{"compound": "monoclinic Ti₅MoN₆", "space_group": "C2/m", "system": "(131) facet", "method": "r²SCAN", "surface energy σ [J/m^2]": 1.39}
{"compound": "orthorhombic Ca₂Au₅Zn₅", "space_group": "Pmmm", "system": "(012) facet", "method": "r²SCAN", "surface energy σ [J/m^2]": 0.95}
{"compound": "Rb3LaSb2O6", "space_group": "P-3m1", "system": "(0001) surface", "method": "r²SCAN", "remark": "may be polar", "surface energy σ [J/m^2]": 0.47}
{"compound": "La2C", "space_group": "R-3m", "system": "(10-17) surface", "method": "r²SCAN", "surface energy σ [J/m^2]": 0.68}
{"compound": "Zn16AsSe15", "space_group": "Cm", "system": "(021) surface", "method": "r²SCAN", "surface energy σ [J/m^2]": 0.39}
{"compound": "orthorhombic Mg₂Pt₅Ge", "space_group": "Cmmm", "system": "(111) facet", "method": "r²SCAN", "surface energy σ [J/m^2]": 1.68}
{"compound": "hexagonal CaRh₃B₂", "space_group": "P6/mmm", "system": "(30-31) facet", "method": "r²SCAN", "surface energy σ [J/m^2]": 1.97}
{"compound": "Ce2CdSb4", "space_group": "P-4m2", "system": "(001) surface", "method": "r²SCAN+rVV10", "surface energy σ [J/m^2]": 0.94}
{"compound": "monoclinic Hg₂InBi₅", "space_group": "Cm", "system": "(100) facet", "method": "r²SCAN+rVV10", "surface energy σ [J/m^2]": 0.45}
{"compound": "OsPdAl2", "space_group": "P4/mmm", "system": "(110) surface", "method": "r²SCAN", "surface energy σ [J/m^2]": 2.10}
{"compound": "K2HgSnTe4", "space_group": "I-42m", "system": "(110) surface", "method": "r²SCAN+rVV10", "surface energy σ [J/m^2]": 0.32}
{"compound": "monoclinic Sc₅GeS₅", "space_group": "C2/m", "system": "(010) facet", "method": "r²SCAN", "surface energy σ [J/m^2]": 0.62}
{"compound": "chalcopyrite zinc germanium arsenide", "system": "(102) facet", "method": "r²SCAN+rVV10", "surface energy σ [J/m^2]": 0.88}
{"compound": "Ba3OsN3", "space_group": "P63/m", "system": "(10-12) surface", "method": "r²SCAN", "surface energy σ [J/m^2]": 0.59}
{"compound": "LiBa16Cu31O32", "space_group": "C2/m", "system": "(10-1) surface", "method": "r²SCAN", "remark": "may be polar", "surface energy σ [J/m^2]": 0.84}
{"compound": "monoclinic aluminum tantalate", "space_group": "P2/c", "system": "(110) facet", "method": "r²SCAN", "surface energy σ [J/m^2]": 1.42}
{"compound": "hexagonal La₂Pd₆P₃", "space_group": "P-62m", "system": "(10-10) facet", "method": "GGA-PBEsol", "surface energy σ [J/m^2]": 1.20}
{"compound": "tetragonal RbPd₄S₂", "space_group": "P4₂/mnm", "system": "(111) facet", "method": "r²SCAN", "surface energy σ [J/m^2]": 0.63}
{"compound": "trigonal BaSnTeO₆", "space_group": "P312", "system": "(10-12) facet", "method": "r²SCAN", "remark": "may be polar", "surface energy σ [J/m^2]": 0.93}
{"compound": "rhombohedral Y₂N", "space_group": "R-3m", "system": "(0001) facet", "method": "r²SCAN", "surface energy σ [J/m^2]": 0.95}
{"compound": "cubic MgCu₄In", "space_group": "F-43m", "system": "(210) facet", "method": "r²SCAN", "surface energy σ [J/m^2]": 1.43}
{"compound": "cubic niobium monoxide", "space_group": "Pm-3m", "system": "(100) facet", "method": "r²SCAN", "surface energy σ [J/m^2]": 1.67}
{"compound": "tetragonal CuSbAs₂", "space_group": "I-42d", "system": "(101) facet", "method": "r²SCAN+rVV10", "surface energy σ [J/m^2]": 0.61}
{"compound": "orthorhombic MgIrIn", "space_group": "Pmmm", "system": "(001) facet", "method": "r²SCAN", "surface energy σ [J/m^2]": 1.15}